bare C54-TiSi2(001), surface Ti atom (bonded to 8 Si, and to F of the adsorbate; 0.2 Å above the adsorbate-free surface's top heavy atom) beside reacted CF (split into C (on Si and Ti) and F (on Ti)), coverage 0.64 per nm² by r2SCAN ΔSCF on r2SCAN+rVV10 geometries (remark: its lab check passed, but had no case like this; the thin slab distorts; the surface is metastable, as it has a lower form; other products may be lower) => EB(Ti 2p3/2) − EB(substrate Ti 2p3/2) 1.14 eV, initial-state contribution to the substrate-referenced titanium 2p3/2 binding-energy shift 1.33 eV, relaxation contribution to the Ti 2p3/2 chemical shift with respect to the substrate peak -0.19 eV
Si/Ti-terminated TiSi(210) with one Si atom 3.4 Å below the surface replaced by Mg, a > c > b by rev-vdW-DF2 => height of the magnesium atom over the uppermost atoms of the pristine surface -3.30 Å, deviation of the magnesium atom from the regular lattice position 0.17 Å, closest magnesium–silicon contact distance 2.48 Å, closest magnesium–titanium contact distance 2.62 Å, QTAIM charge of Mg 1.11 e, maximum host-atom displacement Δr_max 0.25 Å
zinc-blende ZnTe, Sb-on-Zn substitution (SbZn), ground-state configuration in each charge state by hybrid DFT (HSE06) (remark: not checked against measurements) => formation energy change ΔE_form of the defect in charge state 0 for a -1.5% hydrostatic change in cell volume 104 meV, formation energy change ΔE_form of the defect in charge state 0 for a +1.5% hydrostatic change in cell volume -105 meV, formation energy relative to the unstrained crystal at -2% biaxial strain in the (001) plane, most stable orientation, defect charge 0 109 meV, formation energy relative to the unstrained crystal at +2% biaxial strain in the (001) plane, most stable orientation, defect charge 0 -149 meV, ΔE_form (-1% strain, uniaxial stress ∥ [110], q = 0, most stable orientation) 18 meV, ΔE_form (+1% strain, uniaxial stress ∥ [110], q = 0, most stable orientation) -46 meV
Ag in place of one Mo atom 0.7 Å below the Mo(111) surface by rev-vdW-DF2 => height of the silver atom over the uppermost atoms of the pristine surface -0.46 Å, deviation of the silver atom from the regular lattice position 0.26 Å, closest silver–molybdenum contact distance 2.74 Å, QTAIM charge of Ag -0.61 e, maximum host-atom displacement Δr_max 0.13 Å